When the reaction Mo(cht)(CO)3 → Mo(cht)(CO)2* + CO (Mo(cht)(CO)3 = tricarbonyl(cycloheptatriene)molybdenum) at a full inhibitor layer of (dimethylamino)trimethylsilane (bound by SiMe3(NMe2) + H* → SiC3H9* + C2H7N; 2.8 per nm²), less one molecule per cell, on amorphous SiO2 film surface with an areal OH density of 4.1/nm² (surface cell area 1.45 nm²) is calculated with rev-vdW-DF2//r2SCAN+rVV10 (remark: not checked against measurements; one patch of a glass that a learned potential made; the slab has a lower form), the reaction energy to the adsorbed products, relative to the separated reactants is 0.95 eV and the reaction energy to the fully separated products, referenced to the separated reactants is 1.07 eV.
When the decomposition of surface-bound CH3CCC(CH3)O to surface-bound CH3CCCCH3 and oxygen adatom on Mo(110) is calculated with optB88-vdW//rev-vdW-DF2 (remark: not checked against measurements), the ΔrE for separately adsorbed species is -1.40 eV.
We ran optB88-vdW//rev-vdW-DF2 on cyclo[C(C(CH2)2)CH(O)CHC(CH)CHCH](ads) → cyclo[C(C(CH2)2)CH(O)CHC(C)CHCH](ads) + H(ads) on Ru(0001) (remark: not checked against measurements) and found that its ΔrE for separately adsorbed species is -0.22 eV.
When the decomposition of Ir(CH2CHCH)* to Ir* + CH2CHCH* over silicon-terminated IrSi(011) (indexed with b < a < c) is calculated with RPBE//rev-vdW-DF2 (remark: this method puts whole depositions too far uphill), the ΔrE for separately adsorbed species is 0.28 eV.
We ran rev-vdW-DF2//r2SCAN+rVV10 on the reaction N-H* + AlMe3 → N-AlMe2* + CH4 (first ligand exchange) on NH2- and H-covered AlN(10-10), each outermost Al bearing one NH2 and each outermost N one H (0.93 nm² supercell) (remark: not checked against measurements; other bonds change too) and found that its reaction energy with both reactants and products at infinite separation is -1.17 eV and its pre-desorption reaction energy, from separated reactants to adsorbed products is -1.06 eV.
We ran RPBE//rev-vdW-DF2 on H2* → 2 H* on B-precovered Ir(111) (23.3 B/nm²) (supercell area of 1.03 nm²) (remark: not checked against measurements; the search may have missed a lower arrangement of the layer) and found that its ΔrE for separately adsorbed species is -1.35 eV.
We ran optB88-vdW//rev-vdW-DF2 on the decomposition of surface-bound CHCHC to surface-bound CCHC and hydrogen adatom on Rh(111) (remark: not checked against measurements) and found that its ΔrE for separately adsorbed species is 0.32 eV.
We ran rev-vdW-DF2 on the decomposition of surface-bound WOF3 to surface-bound WOF2 and fluorine adatom on W(110) (remark: this method puts whole depositions too far uphill) and found that its ΔrE for separately adsorbed species is 0.15 eV.
We ran RPBE//rev-vdW-DF2 on the reaction CH3NCCH2* → CH3N* + CH2C* on Ru/Si-terminated CsCl-type RuSi(110) (remark: not checked against measurements) and found that its ΔrE for separately adsorbed species is -0.38 eV.
We ran r2SCAN on r2SCAN+rVV10 geometries on the reaction Zr-O + H2O → Zr-OH + H-O of one molecule with one Zr-O bond in amorphous ZrSiO4 (at one 2.09 Å bond picked for a low transition state, with the attacked Zr bonded to 5 O, and the leaving O to 3 Zr at angles of 98° and 149° to the bond) (remark: the same calculation in r2SCAN+rVV10 missed its lab check on reaction energies; a learned potential made the glass; other bonds change too; the search is unsure in glasses with a metal; the attacked bond doesn't fully break) and found that its ΔE_rxn (vs. free molecule + empty glass, negative = favourable) is -1.09 eV.
When the reaction SiOH* → OH* + Si* on Si-terminated hexagonal MoSi2(10-11) is calculated with r2SCAN+rVV10//rev-vdW-DF2 (remark: not checked against measurements), the ΔrE for separately adsorbed species is -0.22 eV.
We ran r2SCAN+rVV10//rev-vdW-DF2 on the bond-breaking step that turns adsorbed CH2CHCH into adsorbed CHCHCH plus hydrogen adatom on Ni/Si-terminated NiSi(111) (remark: not checked against measurements) and found that its ΔrE for separately adsorbed species is -0.37 eV.
When the reaction Ti(CH3CH(CH3)O)* + H* → Ti* + CH3CH(CH3)OH* on Si-terminated C54-TiSi2(111) is calculated with r2SCAN+rVV10//rev-vdW-DF2 (remark: this method puts whole depositions too far uphill), the ΔrE for separately adsorbed species is 1.79 eV.
We ran rev-vdW-DF2 on the reaction SiCl2I2* → SiClI2* + Cl* on Si-terminated PtSi(011) (axes b < a < c) (remark: not checked against measurements; a pose with a barely broken bond is lower; a bond is so stretched that an adsorbate may be little more than its pieces) and found that its ΔrE for separately adsorbed species is -1.88 eV.
We ran r2SCAN+rVV10 on the reaction Si-O + H2O → Si-OH + H-O of one molecule with one Si-O bond in borophosphosilicate glass (BPSG) with 3 B and 2 P atoms per 14 Si atoms (Si28B6P4O75 cell) (attack on Si bonded to 4 O, cleaving one typical 1.64 Å bond to O that bridges 2 Si at 128°) (remark: this method missed its lab check on reaction energies; the glass is a bond-switching model) and found that its ΔE_rxn (vs. free molecule + empty glass, negative = favourable) is 0.03 eV.
We ran optB88-vdW//r2SCAN+rVV10 on the reaction HfCl4 → HfCl3* + Cl* at a full inhibitor layer of hexanethiol (bound by HexSH → C6H13S* + ½ H2; 6.1 per nm²) on clean (111) surface of copper (surface cell area 1.48 nm²) (remark: not checked against measurements; a product has no bond to the surface, and might desorb; includes a rearrangement of the surface; the inhibitors move aside, over an unknown barrier) and found that its reaction energy to the adsorbed products, relative to the separated reactants is 0.49 eV.